clean 2×1-reconstructed Si(001) surface, band of the bend of GeH bonded to Ge and two Si (2 modes per cell) at the reacting site after the step PH3(g) → PH2* + H* (at the two atoms of one dimer (bare Ge and bare Ge)), A_cell = 2.4 nm²; DFT (PBEsol) (remark: not checked against measurements; the product may have lower forms); IR intensity per cell with the field normal to the surface 0.2 km/mol
α-cristobalite SiO2(101) surface with 4.9 single silanol groups per nm², band of the antisymmetric deformation of CH3 bonded to N (mixed with the antisymmetric deformation of CH3 bonded to C; 4 modes per cell) at the reacting site after the step O-H* + Mo(NtBu)2(NMe2)2 → O-Mo(NtBu)2(NMe2)* + HNMe2, A_cell = 1.6 nm²; DFT (PBEsol) (remark: not checked against measurements; the product may have lower forms); IR intensity per cell with the field normal to the surface 7.5 km/mol